compound & system & functional & remark & result \\
\hline
gaseous LaCl(SH) & name: chloro(sulfanyl)lanthanum & ωB97M-V//ωB97X-D3(BJ) & not checked against measurements & adiabatic ionization energy 5.68 eV \\
gaseous ZnCl2 & name: zinc dichloride & ωB97M-V//ωB97X-D3(BJ) & not checked against measurements & adiabatic ionization energy 11.74 eV; vertical electron affinity 0.15 eV; adiabatic electron affinity 1.09 eV; anion vertical detachment energy 2.34 eV \\
gaseous GeHFCl2 & name: dichlorofluorogermane & r2SCAN-D4//ωB97X-D3(BJ) & not checked against measurements & adiabatic ionization energy 11.17 eV; adiabatic electron affinity 1.43 eV; anion vertical detachment energy 3.24 eV \\
gaseous Re(OH)3 & name: trihydroxorhenium & ωB97M-V//ωB97X-D3(BJ) & not checked against measurements; a ground state's spin is unsure & adiabatic ionization energy 7.57 eV \\
gaseous IrOF3 & name: trifluorooxoiridium & B2GP-PLYP-D3(BJ)//ωB97X-D3(BJ) & not checked against measurements & adiabatic ionization energy 11.63 eV; vertical electron affinity 3.11 eV \\
gaseous CFCl2 & name: dichlorofluoromethyl radical & CCSD(T)//ωB97X-D3(BJ) & - & adiabatic ionization energy 8.21 eV; adiabatic electron affinity 2.08 eV \\
gaseous BHMe2 & name: dimethylborane & r2SCAN-D4//ωB97X-D3(BJ) & - & adiabatic ionization energy 9.90 eV \\
gaseous Rh(NH2)(OAc) & name: (acetato)(amido)rhodium & ωB97M-V//ωB97X-D3(BJ) & not checked against measurements & adiabatic ionization energy 8.02 eV \\
gaseous CdBr2 & name: cadmium dibromide & ωB97M-V//ωB97X-D3(BJ) & not checked against measurements & adiabatic ionization energy 10.45 eV; vertical electron affinity 0.60 eV; adiabatic electron affinity 1.54 eV; anion vertical detachment energy 2.55 eV \\
gaseous MoO2Cl(NEtMe) & name: chloro(ethylmethylamido)dioxomolybdenum & B2GP-PLYP-D3(BJ)//ωB97X-D3(BJ) & not checked against measurements; the ion is at best metastable & adiabatic ionization energy 8.92 eV \\
gaseous LaI2 & name: lanthanum diiodide & r2SCAN-D4//ωB97X-D3(BJ) & not checked against measurements & adiabatic ionization energy 5.92 eV; adiabatic electron affinity 1.44 eV \\
gaseous WHCl5 & name: pentachlorohydridotungsten & B2GP-PLYP-D3(BJ)//ωB97X-D3(BJ) & not checked against measurements & adiabatic ionization energy (the cation is rearranged) 7.47 eV; vertical electron affinity 3.19 eV; adiabatic electron affinity 3.66 eV; anion vertical detachment energy 3.78 eV \\
gaseous CuBr2 & name: copper dibromide & r2SCAN-D4//ωB97X-D3(BJ) & not checked against measurements; the double hybrid and the other functionals disagree; a ground state's spin is unsure & adiabatic ionization energy 9.91 eV \\
gaseous Ni(NH3) & name: amminenickel & r2SCAN-D4//ωB97X-D3(BJ) & not checked against measurements; a ground state's spin is unsure & adiabatic ionization energy 6.08 eV; adiabatic electron affinity (the anion is in loosely held pieces) 0.55 eV \\
gaseous [ZnBr2]2 & name: zinc dibromide dimer & ωB97M-V//ωB97X-D3(BJ) & not checked against measurements & adiabatic ionization energy 10.24 eV; vertical electron affinity 0.59 eV; adiabatic electron affinity (the anion is rearranged) 1.96 eV; anion vertical detachment energy (the anion is rearranged) 3.50 eV \\
gaseous BEtCl2 & name: dichloro(ethyl)borane & r2SCAN-D4//ωB97X-D3(BJ) & - & adiabatic ionization energy 9.97 eV \\